{"formula": "Sr₆TeSe₂I₆", "sg": "C2/m", "xc": "HSE06+D3", "enthalpy of mixing ΔH_mix from the R-3m end members Sr₂TeI₂ and Sr₂SeI₂ [meV/atom]": 4.974}